DFT results

When Hf4CdC3 [P6_3/mmc, hexagonal] is calculated with DFT-r2SCAN, the G is 111 GPa and the modulus of elasticity in tension is 271 GPa.
In the lab, CaGe2O5 (phase not stated) shows a static permittivity of 10.9 (ceramic, at 10 GHz). When titanite-type CaGe2O5 [C2/c, monoclinic] is calculated with r²SCANh, the ε_s is 10.9.
We ran DFT-HSE06 on spinel CdIn2S4 and found that its smallest HSE06 direct gap between the first and second conduction bands near the band edge (up to 5 eV) is 0.54 eV.
We ran r²SCAN+rVV10 on Ca2GaGeN [P21/m] and found that its ΔH_f is -0.88 eV atom⁻¹.
When Cu2SiSe2S [Cmc21] is calculated with B3LYP (remark: without LO-TO splitting), the maximum zone-center phonon frequency (no LO-TO splitting) is 438 cm-1.
When ordered Mg0.75Zn0.25Te [I-42m, tetragonal] is calculated with r²SCAN with the gap of HSE06, with independent particles, the largest principal static electronic refractive index n(0) is 2.37 and the E_0 (Wemple-DiDomenico model) is 5.5 eV.
We ran DFT-r2SCAN on ilmenite CdTiO3 [R-3] and found that its r2SCAN phonon thermal conductivity in the a direction at 300 K from Boltzmann transport theory is 6.47 W/m-K, its κ_ph(300 K) parallel to b from the Peierls–Boltzmann equation at the r²SCAN level is 6.47 W/m-K, its κ_L along c at 300 K (r2SCAN-BTE) is 5.57 W/m-K, its phonon MFP at 50% of cumulative κ_L at 300 K from the Boltzmann transport equation with r2SCAN is 57.1 nm, its average lattice thermal conductivity κ_L at 300 K without isotope scattering (Boltzmann transport equation, r2SCAN) is 6.23 W/m-K and its four-phonon (4ph) share of scattering among the phonons responsible for heat transport at 300 K from the Peierls–Boltzmann equation in r2SCAN is 8.0 %.
We ran DFT-r2SCAN on CuMgInTe3 [I-42d, tetragonal] and found that its cell volume per atom is 31.5 Å³/atom.
When ScNiGe [Pnma, orthorhombic] is calculated with DFT-r2SCAN, the G is 69 GPa and the modulus of elasticity in tension is 176 GPa.
When Mg2ZnSeS2 [Cmc2_1, orthorhombic] is calculated with Slack's formula on r²SCAN+rVV10's elastic constants, the phonon thermal conductivity at T = 300 K (Slack model) is 1.67 W/m-K.
When Mg3Ti2O7 [Cmc2_1, orthorhombic] is calculated with DFT-r2SCAN, the r2SCAN phonon thermal conductivity in the a direction at 300 K from Boltzmann transport theory is 3.59 W/m-K, the κ_ph(300 K) parallel to b from the Peierls–Boltzmann equation at the r²SCAN level is 4.07 W/m-K, the κ_L along c at 300 K (r2SCAN-BTE) is 3.70 W/m-K, the phonon MFP at 50% of cumulative κ_L at 300 K from the Boltzmann transport equation with r2SCAN is 22.0 nm, the average lattice thermal conductivity κ_L at 300 K without isotope scattering (Boltzmann transport equation, r2SCAN) is 3.80 W/m-K and the four-phonon (4ph) share of scattering among the phonons responsible for heat transport at 300 K from the Peierls–Boltzmann equation in r2SCAN is 13.2 %.
We ran phonons at Γ and the response to a field (r²SCAN+rVV10) on CdGeN2 [Pna21] and found that its static dielectric constant used in AMSET is 11.2 and its effective polar optical phonon energy is 70 meV.
When Mn2V3O8 [P31c, trigonal] is calculated with r²SCAN+U, the density is 4.49 g/cm3 and the E_compound − E_competing phases is 38 meV atom⁻¹.
We ran DFT-r2SCAN on a (111)-oriented chalcopyrite ZnSnP2 surface [I-42d, tetragonal] (remark: may be polar) and found that its specific surface energy is 0.96 J/m².
When BaW2O4(PO4)2 [P2_1/c, monoclinic] is calculated with DFT-HSE06, the calculated band gap is 5.35 eV.
When MgGa2Se2S2 [R-3m, rhombohedral] is calculated with r²SCAN+rVV10, the r2SCAN phonon thermal conductivity in the a direction at 300 K from Boltzmann transport theory is 18.73 W/m-K, the κ_ph(300 K) parallel to b from the Peierls–Boltzmann equation at the r²SCAN level is 18.73 W/m-K, the κ_L along c at 300 K (r2SCAN-BTE) is 2.38 W/m-K, the phonon MFP at 50% of cumulative κ_L at 300 K from the Boltzmann transport equation with r2SCAN is 76.9 nm, the average lattice thermal conductivity κ_L at 300 K without isotope scattering (Boltzmann transport equation, r2SCAN) is 13.85 W/m-K and the four-phonon (4ph) share of scattering among the phonons responsible for heat transport at 300 K from the Peierls–Boltzmann equation in r2SCAN is 7.8 %.
We ran DFT-r2SCAN on Al2TeS2 [I4_1md, tetragonal] and found that its r2SCAN phonon thermal conductivity in the a direction at 300 K from Boltzmann transport theory is 5.01 W/m-K, its κ_ph(300 K) parallel to b from the Peierls–Boltzmann equation at the r²SCAN level is 5.01 W/m-K, its κ_L along c at 300 K (r2SCAN-BTE) is 5.36 W/m-K, its phonon MFP at 50% of cumulative κ_L at 300 K from the Boltzmann transport equation with r2SCAN is 177.1 nm, its average lattice thermal conductivity κ_L at 300 K without isotope scattering (Boltzmann transport equation, r2SCAN) is 5.21 W/m-K and its four-phonon (4ph) share of scattering among the phonons responsible for heat transport at 300 K from the Peierls–Boltzmann equation in r2SCAN is 9.8 %.
We ran DFT-r2SCAN on a (211)-oriented MgRu4Si3 surface [Im-3m, cubic] and found that its specific surface energy is 2.26 J/m².
When Fe4B [Pm-3m, cubic] (double counting: fixed, bands: r2scan, kelvin: 600, wavelength: 5000) is calculated with r²SCAN+DMFT at 600 K with a fixed double counting, paramagnetic, from the conductivity under 0.5 eV, the ħω_p (DMFT, σ(ω) integrated from 0 to 0.5 eV) is 4.10 eV.
We ran Boltzmann equation in r²SCAN+U on CaV2(AsO4)2F2 [C2, monoclinic] (remark: without scattering by spins) and found that its lattice thermal conductivity anisotropy κ_max/κ_min at 300 K (r2SCAN+U, BTE) is 1.28, its lattice thermal conductivity along the least conductive direction at 300 K (BTE, r2SCAN+U) is 2.56 W/m-K and its average lattice thermal conductivity at 300 K (r2SCAN+U) is 2.90 W/m-K.
We ran r²SCAN+DMFT at 600 K with no U on the anions, paramagnetic, at long wavelengths on GeVO4 [I4_1md, tetragonal] (double counting: following, bands: r2scan, kelvin: 600, wavelength: 633) and found that its long-wavelength refractive index from DMFT is 2.571.
When RbLiTe [P4/nmm, tetragonal] is calculated with r²SCAN+rVV10, the maximum directional lattice thermal conductivity at 300 K from the Boltzmann transport equation with r2SCAN is 2.75 W/m-K.
When Zr3CdO [Pm-3m, cubic] is calculated with DFT-r2SCAN, the magnetic moment per atom is 0.00 μB per atom.
We ran HSE06+D3 on Ag2GeTe2S [Cmc2_1, orthorhombic] and found that its cell volume per atom is 26.5 Å³/atom.
We ran DFT-r2SCAN on Mo3Ni [Pm-3n, cubic] and found that its ΔH_f is 0.07 eV atom⁻¹.
When Mg2Ni2Ge [Immm, orthorhombic] is calculated with DFT-r2SCAN, the cell volume per atom is 15.1 Å³/atom.
When Sr2CdAs2 [Cmc2_1, orthorhombic] is calculated with evGW0 from r²SCAN, the minimum direct band gap (evGW0) is 1.42 eV.
We ran strained cells' stresses (r²SCAN+U) on CuCdVO4 [Cmcm, orthorhombic] and found that its longitudinal elastic modulus (AMSET input) is 167 GPa.
When Sn5Se6 [R-3m, rhombohedral] is calculated with optB86b-vdW, the ΔH_f is -0.42 eV atom⁻¹.
We ran DFT-HSE06 on SrP8 [P-1, triclinic] and found that its calculated band gap is 1.34 eV.
When Mg2MnSnO6 [R3, rhombohedral] is calculated with derived from displacements and Berry phases for the dielectric response (r²SCAN), the lowest polar phonon frequency is 189 cm-1.
When monticellite (CaMgSiO4) [Pnma, orthorhombic] is calculated with strained cells' stresses (r²SCAN), the longitudinal elastic modulus (AMSET input) is 191 GPa.